amorphous InGaZnO4 of low density (5.53 g/cm³), Ga atom (bonded to 4 O; 3.93 Å from the defect) at an O vacancy holding one H (charge -1; as H on metal; the missing O was bonded to 1 In, 1 Ga and 1 Zn; nearest metals Ga at 1.8 Å, Zn at 1.9 Å, In at 2.6 Å, Ga at 2.8 Å and Ga at 3.4 Å) by HSE06 on r2SCAN geometries (remark: such values missed their lab check; a learned potential made the glass; metals trap two of the electrons, and in HSE06 such forms are almost never as stable as charge +1) => ⁷¹Ga C_Q 18.4 MHz